Calculated properties

Compound  Symmetry  Case  Method  Highest atom-resolved magnetic moment [Bohr magnetons]  min. on-site moment μ_min (negative if antiparallel to μ_max) [Bohr magnetons]  Summed site magnetic moments Σm_i per 8-atom cell [Bohr magnetons]
TaN  Fm-3m  free-standing 0.59 nm diameter [110] nanowire, 8 atoms per repeat, as Ta4N4  RPBE on rescaled r2SCAN geometries  0.29  -0.29  0.00